| compound | symmetry | system | theory | computed VBM–CBM gap [eV] |
|---|---|---|---|---|
| Zr<sub>2</sub>HfGeO<sub>8</sub> | Cm | in the Zr<sub>2</sub>TiGeO<sub>8</sub> lattice | BLYP | 3.72 |
| CaTiB<sub>4</sub>C<sub>4</sub> | P4/m | - | GGA-PBE | 0.00 |